At the DD-PBE0 on HSE06 geometries level, the (H_{i}–Ag_{Si}) defect complex in diamond cubic silicon (Fd-3m, cubic) (charge 0, spin 1, about C3v symmetry, nucleus: Ag with 1 H at 1.96 Å and 3 Si at 2.43 to 2.44 Å, part of the defect, 2.43 Å from the atom with the most spin) (remark: transition-metal guests' couplings missed their lab check; not fully relaxed; the orbital term is left out, and may be large) shows an axial ¹⁰⁷Ag hyperfine coupling b (A∥ = a + 2b) of 9.59 MHz.

According to optB88-vdW//rev-vdW-DF2, the elementary step Si3H8* → SiH3SiH2SiH2* + H* on CoSi2(111) (Si termination) with CH2CHCH2 pre-adsorbed at 6.3 per nm² (periodic surface cell of 1.12 square nanometres) (remark: the same calculation in rev-vdW-DF2 missed its lab check on clean surfaces' barriers; the surface itself rearranges; the layer rearranges into a higher form than its reference, and a lower one may exist; an adsorbed state may be short-lived; the barrier may be too high, as the path starts above the reactants' lowest state; the search may have missed a lower arrangement of the layer; a lower path may have been missed; only an estimate, as no saddle converged) has a reverse activation barrier from the separately adsorbed products of 0.32 eV.

According to LDA, monoclinic (P21/c) HfO2 where Y occupies 3.12% of the cation sites and F occupies 1.56% of the anion sites (σ = 0, single SQS configuration, Hf31YO63F) (remark: not checked against measurements) has a mean optical permittivity of 4.93.

According to ωB97X-D3(BJ), the transition state for the gas-phase protolysis reaction WBr5 + PH3 → W(PH2)Br4 + HBr (via the spin-doublet route) has a H-Br distance (forming bond) of 1.54 Å and a H-Br Mayer bond order (forming bond) of 0.69.

According to HSE06, the (v_{Zn}–In_{Zn}) defect complex in wurtzite zinc oxide (μ_tot(q = +1) = 2 μB, μ_tot(q = 0) = 1 μB) has a transition level above valence band (+1/0) of 0.44 eV and a transition level below conduction band (+1/0) of 2.10 eV.

At the LC-ωPBE-D3(BJ)/SMD//B3LYP-D4 level, H2O(aq) + Ga(OH)2(OGaCl2(H2O))(H2O)(aq) → GaCl2(OH)(H2O)(aq) + Ga(OH)3(H2O)(aq) (1 M undissociated species in pure water, implicit solvent only) (remark: checked against only a few measurements) shows a Gibbs energy of reaction at 25 °C of 42.6 kJ/mol.

At the HSE06 on r²SCAN geometries level, an H atom (neighbours Ga at 1.63 Å (which has 3 O), In at 2.29 Å (4 O), In at 2.31 Å (5 O); nearest O at 2.56 and 2.62 Å) at an O vacancy holding one H (charge 0; as H on metal; the missing O was bonded to 2 In and 1 Ga; nearest metals Ga at 2.0 Å, In at 2.1 Å, In at 2.2 Å, In at 3.2 Å and Zn at 3.3 Å) in non-crystalline In–Ga–Zn oxide with [In]:[Ga]:[Zn] = 1:2:1 (remark: not checked against measurements; a learned potential made the glass; it may ionize in a larger cell; this form is never the stable one in HSE06) shows an isotropic ¹H hyperfine coupling of 35.2 MHz, a principal ¹H hyperfine value (smallest in size) of 26.9 MHz, a principal ¹H hyperfine value (middle in size) of 27.2 MHz and a principal ¹H hyperfine value (largest in size) of 51.6 MHz.

At the PBE0-D3(BJ)//ωB97X-D3(BJ) level, the gas-phase ion-pair formation e⁻ + W(NtBu)2(NMe2)2 → W(NtBu)2(NMe2)⁻ + NMe2⁺ (rearranged) + e⁻ (remark: not checked against measurements) shows a thermochemical threshold energy at 0 K of 8.42 eV.

At the r2SCAN level, an ordered alloy with niobium at a site fraction x = 1/16 on the tungsten sublattice of tungsten (Im-3m, cubic) (charge-neutral W15Nb cell with Pm-3m symmetry, uniaxial tensile loading along [100], all other stress components relaxed to zero) (remark: not checked against measurements; earlier instabilities weren't tested) shows an ideal tensile strength (first peak of the true stress) of 32.6 GPa and an engineering tensile strain at the peak stress of 17.5 %.

According to r²SCAN+rVV10, the band of the symmetric N-H stretch of weakly hydrogen-bonded NH2 bonded to Si (3 modes per cell) at the reacting site before the step N-H* + Si(nPr)(OMe)3 → N-Si(nPr)(OMe)2* + MeOH on β-Si3N4(0001) functionalized with NH2 at 6.0/nm² and NH at 6.0/nm² (slab model with a cell area of 1.5 nm²) (remark: not checked against measurements) has an infrared intensity (per cell, field normal to the surface) of 0.0 km/mol.

At the r²SCAN+rVV10 level, the ligand transfer F* + Ga(CH3)3 → CH3* + GaF(CH3)2, which hands CH3 to a top Hf atom (originally bonded to 6 F) on amorphous HfF4 (1.39 nm² cell) (remark: one site of one small amorphous model) shows a zero-point correction to the activation barrier (from the adsorbed state) of -0.02 eV, a zero-point correction to the transition-state energy (relative to the separated reactants) of 0.08 eV, a zero-point correction to the adsorption energy before reaction of 0.09 eV and a zero-point correction to the reaction energy (from the separated reactants to the separated products) of -0.02 eV.

According to PBEsol, polar orthorhombic Hf0.5Zr0.5O2 (space group Pca2_1) with 3.12% of the cations replaced by La and 1.56% of the anions replaced by H (σ = 0, single SQS configuration, Zr16Hf15LaO63H) (remark: not checked against measurements) has a Hill bulk modulus of 208 GPa and a Hill shear modulus of 104 GPa.

At the r²SCAN+rVV10 level, the reaction Si-O + H2S → Si-SH + H-O of one molecule with one Si-O bond in SiO2 (amorphous, Si:OH = 6:1, model formula Si36O75H6) (pristine network before the molecule arrives, at one representative 1.61 Å bond from the attacked Si in its SiO4 unit to the leaving O, which bridges 2 Si at 150°) (remark: the glass is a bond-switching model) shows a Bader charge of the attacked Si of 3.28 e and a Bader charge of the leaving O of -1.64 e.

At the level of a mean-field microkinetic model on r²SCAN+rVV10//rev-vdW-DF2 (worse than guessing on published processes), thermal ALD of Ir on Ir(111) from IrH(PF3)4, then N2O (doses: 10 Pa for 2 s then 100 Pa for 10 s, with 5 s purges) (remark: this model missed its lab check; the window has gaps) shows a lowest temperature of the ALD window (scanned from 50 to 400 °C) of 50 °C.

According to rev-vdW-DF2, a cluster of 2 Ti atoms on a single layer of 1T-PtSe2 (lowest-energy motif found, surface reactions not excluded) (remark: the same calculation in r2SCAN+rVV10 missed its lab check; an atom lies within the surface; it reacts with the surface, and a lower structure may well be missing) has a binding energy per atom against isolated adatoms (positive if bound) of 0.11 eV, an energy per atom relative to the bulk metal of -0.74 eV and a binding energy per atom against free atoms (positive if bound) of 6.12 eV.

At the HSE06 level, the (F_{O}–Ba_{Hf}) defect complex in monoclinic hafnia (P21/c, monoclinic) (charge 0, spin 1/2, on the O site with 3 Hf at a mean 2.08 Å, about C1 symmetry, nucleus: O with 3 Hf at 2.05 to 2.11 Å, 2.66 Å from the atom with the most spin) (remark: this charge is never the stable one) shows a principal ¹⁷O hyperfine value (smallest in size) of -1.95 MHz, a principal ¹⁷O hyperfine value (middle in size) of -2.09 MHz, a principal ¹⁷O hyperfine value (largest in size) of -14.2 MHz and a core-polarization part of the isotropic ¹⁷O hyperfine coupling of 3.20 MHz.